Simulation summary

P₂H in C2/m by r²SCAN -> r2SCAN gap without the coupling 1.79 eV
C5H5NOS in Pna21 by r²SCAN -> r2SCAN gap without the coupling 3.01 eV
Sr2LaBiO6 in R-3 by r²SCAN -> r2SCAN gap without the coupling 2.83 eV
CuC₅N₂H₅I in P-1 by r²SCAN -> r2SCAN gap without the coupling 0.74 eV
Na₂Y₃(TeO₃)₄Cl₃ in C2/c by r²SCAN -> r2SCAN gap without the coupling 3.95 eV
Cs₄H₂BrF in Imma by r²SCAN -> r2SCAN gap without the coupling 3.49 eV
Sr2OTe in P4/nmm by r²SCAN -> r2SCAN gap without the coupling 2.35 eV
cesium rubidium neptunium oxide Cs₂Rb₃NpO₆ in C2/m by r²SCAN -> r2SCAN gap without the coupling 1.55 eV
C₈H₉ClO₂ in Pnma by r²SCAN -> r2SCAN gap without the coupling 3.83 eV
Rb₂LiPO₄ in Cmc2₁ by r²SCAN -> r2SCAN gap without the coupling 5.36 eV
Rb(H₂Se)(SeH) in Cmc2₁ by r²SCAN -> r2SCAN gap without the coupling 3.56 eV
calcium hafnium hydride Ca₂HfH₈ in Imm2 by r²SCAN -> r2SCAN gap without the coupling 2.80 eV
Sr₆TeSe₅ in C2/m by r²SCAN -> r2SCAN gap without the coupling 2.49 eV
barium calcium yttrium oxide BaCa₂Y₆O₁₂ in P-6 by r²SCAN -> r2SCAN gap without the coupling 3.61 eV
cesium aluminum fluoride Cs₂AlF₅ in Pmn2₁ by r²SCAN -> r2SCAN gap without the coupling 6.88 eV
rubidium rhodium sulfide RbRhS₂ in R-3m by r²SCAN -> r2SCAN gap without the coupling 1.28 eV
BaSi₇P₁₀ in P1 by r²SCAN -> r2SCAN gap without the coupling 1.01 eV
potassium beryllium scandium fluoride KBeScF₆ in P2₁/m by r²SCAN -> r2SCAN gap without the coupling 6.81 eV
C₁₀H₆O₆ in C2/c by r²SCAN -> r2SCAN gap without the coupling 2.52 eV
strontium cerium zinc sulfide Sr₂CeZnS₅ in Cmc2₁ by r²SCAN -> r2SCAN gap without the coupling 0.92 eV
Li₃(SO₃)(OH) in P2₁/m by r²SCAN -> r2SCAN gap without the coupling 5.54 eV
NH₄La(C₂O₄)₂ in P2₁/c by r²SCAN -> r2SCAN gap without the coupling 3.57 eV
Ba₇Sn(BO₃)₆ in R-3 by r²SCAN -> r2SCAN gap without the coupling 4.32 eV
Rb₅IBr₄ in Immm by r²SCAN -> r2SCAN gap without the coupling 4.55 eV